Calculated properties

We ran DFT-r2SCAN on BaSrTlTaO6 (space group F-43m) and found that its energy of formation is -2.63 eV per atom.
When In5Ga2P3Bi4 (space group R3m) is calculated with DFT (LDA), the density of states within about 0.4 eV of the Fermi level is 0.192 states/eV per atom.